We ran harmonic transition-state theory on optB88-vdW//rev-vdW-DF2 on the reaction Ru(dmbd)(CO)* → Ru(CO)* + dmbd* on Al/Ru-terminated RuAl(110) (dmbd: 2,3-dimethylbutadiene) (remark: the same calculation in rev-vdW-DF2 missed its lab check on barriers; close to its periodic image, so may depend on the cell's size) and found that its log10(k_1/s⁻¹), forward step, T = 200 °C is 2.9, its log10(k_1/s⁻¹), forward step, T = 300 °C is 4.6, its log10(k_1/s⁻¹), forward step, T = 400 °C is 5.8 and its log10 of the reverse rate constant in s⁻¹ at 300 °C, per site at unit coverages is 9.6.
We ran harmonic transition-state theory on rev-vdW-DF2 on the surface reaction CH2CHCH2* + O* ⟶ CH2CHCH* + OH* on the Pt(111) slab (remark: this method missed its lab check on barriers) and found that its log10 of the forward rate constant in s⁻¹ at 200 °C, per site at unit coverages is -1.1, its log10 of the forward rate constant in s⁻¹ at 300 °C, per site at unit coverages is 1.5, its log10 of the forward rate constant in s⁻¹ at 400 °C, per site at unit coverages is 3.4 and its log10 of the reverse rate constant in s⁻¹ at 300 °C, per site at unit coverages is 2.6.
We ran harmonic transition-state theory on optB88-vdW//rev-vdW-DF2 on the reaction Al(N(CH3)2)2Cl* → Al(N(CH3)2)Cl* + N(CH3)2* on Al-terminated NiAl(100) (remark: the same calculation in rev-vdW-DF2 missed its lab check on barriers) and found that its log10(k_1/s⁻¹), forward step, T = 200 °C is 5.3, its log10(k_1/s⁻¹), forward step, T = 300 °C is 6.8, its log10(k_1/s⁻¹), forward step, T = 400 °C is 7.8, its log10 of the reverse rate constant in s⁻¹ at 300 °C, per site at unit coverages is 6.7 and its log10 of the fraction of gas-phase collisions with the surface that lead to reaction at 300 °C is 0.0.
When the reaction CH3OH* → CH2OH* + H* on Rh(111) precovered with 1.9 (Cp) per nm² (1.57 nm² cell) is calculated with harmonic transition-state theory on RPBE//rev-vdW-DF2, the log10(k_1/s⁻¹), forward step, T = 200 °C is 2.9, the log10(k_1/s⁻¹), forward step, T = 300 °C is 4.5, the log10(k_1/s⁻¹), forward step, T = 400 °C is 5.6 and the log10 of the reverse rate constant in s⁻¹ at 300 °C, per site at unit coverages is 7.6.
We ran harmonic transition-state theory on optB88-vdW//rev-vdW-DF2 on the reaction Al(CH3CH(CH2)CH3)(acac)* → Al(CH3CH(CH2)CH3)* + acac* on Al-terminated Ni2Al3(10-11) (acac: acetylacetonate) (remark: the same calculation in rev-vdW-DF2 missed its lab check on barriers) and found that its log10(k_1/s⁻¹), forward step, T = 200 °C is -2.0, its log10(k_1/s⁻¹), forward step, T = 300 °C is 0.8, its log10(k_1/s⁻¹), forward step, T = 400 °C is 2.8 and its log10 of the reverse rate constant in s⁻¹ at 300 °C, per site at unit coverages is 2.8.
When cyclo[CCHCHCHCHCH]* → CHCHCHCHCHC* on Co(0001) is calculated with harmonic transition-state theory on optB88-vdW//rev-vdW-DF2 (remark: the same calculation in rev-vdW-DF2 missed its lab check on barriers), the log10(k_1/s⁻¹), forward step, T = 200 °C is 5.3, the log10(k_1/s⁻¹), forward step, T = 300 °C is 6.6, the log10(k_1/s⁻¹), forward step, T = 400 °C is 7.5 and the log10 of the reverse rate coefficient in s⁻¹ at 300 °C is 6.7.
When BH3* → BH2* + H* on acac-precovered Mo(110) (2.3 acac/nm²) (1.75 nm² cell, acac: acetylacetonate) is calculated with harmonic transition-state theory on optB88-vdW//rev-vdW-DF2 (remark: the same calculation in rev-vdW-DF2 missed its lab check on clean surfaces' barriers; the layer has a lower arrangement that the search missed; the barrier may be too high, as the path starts above the reactants' lowest state), the log10(k_1/s⁻¹), forward step, T = 200 °C is 7.5, the log10(k_1/s⁻¹), forward step, T = 300 °C is 8.6 and the log10(k_1/s⁻¹), forward step, T = 400 °C is 9.3.
We ran harmonic transition-state theory on r2SCAN+rVV10//rev-vdW-DF2 on the reaction Ti(N(CH3)2)2Cl2* + H* → Ti(N(CH3)2)2Cl* + HCl* on Al-terminated Al3Ti(110) precovered with 17.1 H per nm² (1.4 nm² cell) (remark: the same calculation in rev-vdW-DF2 missed its lab check on clean surfaces' barriers; the layer rearranges into a higher form than its reference, and a lower one may exist; the search may have missed a lower arrangement of the layer; only an estimate, as no saddle converged; may be too fast, as any rise to the separated fragments isn't counted) and found that its log10 of the forward rate constant in s⁻¹ at 200 °C, per site at unit coverages is -13.3, its log10 of the forward rate constant in s⁻¹ at 300 °C, per site at unit coverages is -8.6 and its log10 of the forward rate constant in s⁻¹ at 400 °C, per site at unit coverages is -5.3.
When the reaction Ru(C2H5)Cp(CO)2* → Ru(C2H5)(CO)2* + (Cp)* on Ru(0001) precovered with 7.5 CO per nm² (1.59 nm² cell) is calculated with harmonic transition-state theory on rev-vdW-DF2 (remark: this method missed its lab check on clean surfaces' barriers; DFT didn't follow the whole path; may be too fast, as any rise to the separated fragments isn't counted), the log10(k_1/s⁻¹), forward step, T = 200 °C is -3.6, the log10(k_1/s⁻¹), forward step, T = 300 °C is -0.6, the log10(k_1/s⁻¹), forward step, T = 400 °C is 1.5 and the log10 of the reactive sticking probability at 300 °C, assuming no blocking by the layer is 0.0.
When the NbBr5* + Si* → NbBr4* + SiBr* step on Si-terminated NbSi2(10-12) bearing a Si precoverage of 13.7 atoms per nm² (1.53 nm² cell) is calculated with harmonic transition-state theory on rev-vdW-DF2 (remark: this method missed its lab check on clean surfaces' barriers; the surface itself rearranges; the layer has a lower arrangement that the search missed; may be too fast, as any rise to the separated fragments isn't counted), the log10 of the forward rate constant in s⁻¹ at 200 °C, per site at unit coverages is 4.8, the log10 of the forward rate constant in s⁻¹ at 300 °C, per site at unit coverages is 6.3 and the log10 of the forward rate constant in s⁻¹ at 400 °C, per site at unit coverages is 7.3.
We ran harmonic transition-state theory on r2SCAN+rVV10//rev-vdW-DF2 on the reaction Ir(C2H4)2(acac)* + O* → Ir(CH3C(O)CHC(CH2)O)(C2H4)2* + OH* on Ir(100) (acac: acetylacetonate) (remark: the same calculation in rev-vdW-DF2 missed its lab check on barriers) and found that its log10 of the forward rate constant in s⁻¹ at 200 °C, per site at unit coverages is 6.1, its log10 of the forward rate constant in s⁻¹ at 300 °C, per site at unit coverages is 7.0 and its log10 of the forward rate constant in s⁻¹ at 400 °C, per site at unit coverages is 7.7.
We ran harmonic transition-state theory on RPBE//rev-vdW-DF2 on SiCl4(ads) → SiCl3(ads) + Cl(ads) on C54 TiSi2(111) (Si termination, C6H6 precoverage 1.7 nm⁻²) (1.82 nm² cell) (remark: may be too fast, as any rise to the separated fragments isn't counted; the reactant is unbound in this method, so this means little) and found that its log10(k_1/s⁻¹), forward step, T = 200 °C is 3.3, its log10(k_1/s⁻¹), forward step, T = 300 °C is 4.9 and its log10(k_1/s⁻¹), forward step, T = 400 °C is 6.1.
We ran harmonic transition-state theory on optB88-vdW//rev-vdW-DF2 on Ti(C6H6)2* → Ti(C6H6)* + C6H6* on Si/Ti-terminated Ti5Si3(0001) (remark: the same calculation in rev-vdW-DF2 missed its lab check on barriers) and found that its log10(k_1/s⁻¹), forward step, T = 200 °C is 5.9, its log10(k_1/s⁻¹), forward step, T = 300 °C is 7.2, its log10(k_1/s⁻¹), forward step, T = 400 °C is 8.1 and its log10 of the fraction of gas-phase collisions with the surface that lead to reaction at 300 °C is 0.0.
We ran harmonic transition-state theory on RPBE//rev-vdW-DF2 on the SiH2I2* → SiH2I* + I* step on a CoSi(100) slab with Co/Si termination and 2.6 acac per nm² already adsorbed (1.56 nm² cell, acac: acetylacetonate) (remark: it may split as it lands; the reactant is unbound in this method, so this means little) and found that its log10(k_1/s⁻¹), forward step, T = 200 °C is 10.1, its log10(k_1/s⁻¹), forward step, T = 300 °C is 10.6 and its log10(k_1/s⁻¹), forward step, T = 400 °C is 10.9.
We ran harmonic transition-state theory on rev-vdW-DF2 on the reaction HI* + O* → OH* + I* on Al/Cu-terminated θ-CuAl2(101) (remark: this method missed its lab check on barriers) and found that its log10 of the forward rate constant in s⁻¹ at 200 °C, per site at unit coverages is 10.8, its log10 of the forward rate constant in s⁻¹ at 300 °C, per site at unit coverages is 11.0, its log10 of the forward rate constant in s⁻¹ at 400 °C, per site at unit coverages is 11.0 and its log10 of the reverse rate constant in s⁻¹ at 300 °C, per site at unit coverages is 3.9.
When the reaction SiCl3N(C(CH3)(NCH3))(CH3)* ⟶ Me-amd* + SiCl3* on a NiSi(010) slab terminated by Ni and Si (cell axes ordered b < a < c) (Me-amd: N,N'-dimethylacetamidinate) is calculated with harmonic transition-state theory on optB88-vdW//rev-vdW-DF2 (remark: the same calculation in rev-vdW-DF2 missed its lab check on barriers; a lower, chelated state may have been missed; the saddle is mainly another motion than the bond's breaking), the log10(k_1/s⁻¹), forward step, T = 200 °C is 0.1, the log10(k_1/s⁻¹), forward step, T = 300 °C is 2.3 and the log10(k_1/s⁻¹), forward step, T = 400 °C is 3.8.